1. adsorbed layer of Ti atoms on Si-terminated C54-TiSi₂(111), in-plane cell area 1.36 nm²: optB88-vdW//rev-vdW-DF2 (remark: not checked against measurements; the surface itself rearranges; at best metastable in rev-vdW-DF2; lies above a mixture of thinner and denser layers in rev-vdW-DF2; may be far too high, as forms that rebuild the surface were set aside) mean formation energy per adsorbate (8.8 per nm², against Ti(s)) -0.05 eV